First-principles data

orthorhombic YMnO3 [Pnma], element: Mn
functional: PBEsol+U+V
mean Hubbard parameter U from linear-response calculations: 7.18 eV
mean linear-response V (metal–ligand): 1.06 eV
d-orbital contribution to the valence band maximum from PBEsol+U+V: 28 %

KVS$_2$ (potassium vanadium sulfide) [R$\bar{3}$m]
functional: r2SCAN
E$_f$: -1.3 eV per atom

FeCoRuGe [F-43m]
functional: r2SCAN
calculated energy gap: 0.0 eV

RbSi3As3 [P2/m]
functional: r2SCAN
atomic volume: 28 A^3/atom

Na$_4$CuO$_4$ (sodium copper oxide) [Cmcm]
functional: r²SCAN+rVV10
density ρ: 2.98 g/cm³
atomisation energy per atom: 3.34 eV per atom

NbI$_4$F [I4/m]
functional: r²SCAN+rVV10
E$_f$: -1.1 eV per atom

TlMnBr4 [R-3]
functional: r2SCAN
maximum on-site magnetic moment: 3.80 Bohr magnetons
net magnetization: 0.24 T
FM stabilisation energy against the most favourable competing order: 15 meV per magnetic atom

BaLaMoO$_4$ (barium lanthanum molybdenum oxide) [I4mm]
functional: r2SCAN
maximum on-site magnetic moment: 1.35 Bohr magnetons
net magnetization: 0.00 T

fluorite-type MnF$_2$
functional: HSE06+D3
E$_f$: -2.9 eV per atom
measured: MnF2 (P42/mnm): formation enthalpy -189 kcal/mol (single crystal, 298 K)

LiGeIrO4 [Imma]
functional: r2SCAN
density ρ: 7.42 g/cm³
energy above the convex hull of competing phases: 50 meV per atom
atomisation energy per atom: 4.98 eV per atom

Cs₃AuTe [P4/nmm]
functional: PBE
density ρ: 4.48 g/cm³
energy above the convex hull of competing phases: 9 meV per atom
atomisation energy per atom: 2.27 eV per atom

Th-Ni-Pt compound Th$_4$Ni$_3$Pt [Amm2]
functional: r2SCAN
atomic volume: 23 A^3/atom